Simulation summary

Crystal & Space group & System & Theory & Remark & net spin moment [μ_B/atom] \\
\hline
Ge2V2Te5 & P-3m1 & +1.5% shear strain between [1-100] and [11-20] & rVV10 & - & 0.45 \\
MoSn2S6 & C2/m & -2% uniaxial strain along [100] & rev-vdW-DF2 & - & 0.09 \\
Mg$_{10}$RhNi$_{3}$ & P6$_{3}$/mmc, No. 194 & - & GGA-PBE & - & 0.00 \\
V$_{4}$RuNi$_{2}$Ge$_{8}$ & P-4m2, No. 115 & - & GGA-PBE & - & 0.00 \\
Ba$_{2}$Co$_{6}$P$_{5}$ & I4/mmm, No. 139 & - & GGA-PBE & - & 0.02 \\
Fe$_{5}$CuSe$_{6}$ & R-3, No. 148 & under biaxial strain of +1% in the (0001) plane & GGA-PBEsol & - & 0.93 \\
RbK2Mn2F7 & I4/mmm & - & PBE0 & not the ground state & 0.83 \\
V4AlTe8 & F-43m & - & optB88-vdW & - & 0.40 \\
Fe$_{3}$Co$_{2}$Mn & P-3m1, No. 164 & - & GGA-PBE & - & 2.13 \\
Fe5Pt2Ni3 & P4/mmm & - & r²SCAN & - & 1.74 \\
CsMoMn$_{3}$O$_{9}$ & P-6c2, No. 188 & - & PBE+U & - & 0.71 \\
CoCu$_{3}$ & R-3m, No. 166 & - & GGA-PBE & - & 0.37 \\
NaFeVO4 & Cmcm & - & r²SCAN & - & 0.00 \\
AlB2-type CrB$_{2}$ & - & - & GGA-PBEsol & not the ground state & 0.16 \\
Ca$_{2}$TiVO$_{6}$ & P4/mmm, No. 123 & - & GGA-PBEsol & doubtful & 0.05 \\
SrCaRu$_{2}$O$_{6}$ & I-42m, No. 121 & biaxially strained by +3% in the (100) plane, cell otherwise fixed & GGA-PBE & - & 0.40 \\
LuFe$_{6}$Ge$_{3}$Si$_{3}$ & P-6m2, No. 187 & magnetic moments reversed on every other (0001) plane & GGA-PBE & - & 0.00 \\
cubic perovskite RbMnF$_{3}$ & Pm-3m, No. 221 & - & LAK & - & 0.00 \\
Mn$_{2}$IrCo & C2/m, No. 12 & under 7.5 GPa pressure & DFT-LDA & not the ground state & 0.00 \\
PtCo$_{3}$SiS$_{2}$ & R-3m, No. 166 & under 5 GPa pressure & GGA-PBE & - & 0.34 \\
rhombohedral LaNiO$_{3}$ & - & - & WC & - & 0.09 \\
VNbO$_{4}$ & Cmmm, No. 65 & - & WC & - & 0.30 \\
Fe$_{4}$Co$_{3}$Ni & Cmmm, No. 65 & - & DFT-LDA & - & 2.11 \\
MnZnS$_{2}$ & Cm, No. 8 & under biaxial strain of +2% in the (010) plane & HSE & - & 0.00 \\